Within r²SCAN, Mg2RhIn5 [Cmcm] is found to have a bulk modulus K of 58 GPa.
Zr6Ga2C [P21/c] was studied in GGA-PBEsol, where its bulk modulus K equals 112 GPa.
Sc3VO6 [Ia-3] was studied in r²SCAN, where its bulk modulus K equals 186 GPa.
Within r²SCAN, Sr3Ga3N5 [P-1] is found to have a bulk modulus K of 103 GPa.
Within r²SCAN, PrPdHg5 [P4/mmm] is found to have a bulk modulus K of 64 GPa.
Tb6Ni2Ga [Immm] was studied in r²SCAN, where its bulk modulus K equals 60 GPa.
CaBe2N2 [P-3m1] was studied in r²SCAN, where its bulk modulus K equals 165 GPa.
Within r²SCAN, Pd3CuAl [Cmcm] is found to have a bulk modulus K of 175 GPa.
Within r2SCAN+U, RbKMn2Ga4(PO4)6·4H2O [C2] is found to have a bulk modulus K of 78 GPa.
Within r2SCAN+rVV10, Ba5In4Te4S7 [Imm2] is found to have a bulk modulus K of 37 GPa.
Within r²SCAN, Sc4TaN5 [P63/mmc] is found to have a bulk modulus K of 244 GPa.
Within r²SCAN, Sc5Hf3N8 [R-3m] is found to have a bulk modulus K of 237 GPa.
Within r2SCAN+U, Fe10OF19 [Amm2] is found to have a bulk modulus K of 113 GPa.
Within r²SCAN, BaCu3Si2 [Cmcm] is found to have a bulk modulus K of 90 GPa.
Within r²SCAN, Co2Al [P-3m1] is found to have a bulk modulus K of 177 GPa.
Ni2AuAl [P4/mmm] was studied in r²SCAN, where its bulk modulus K equals 190 GPa.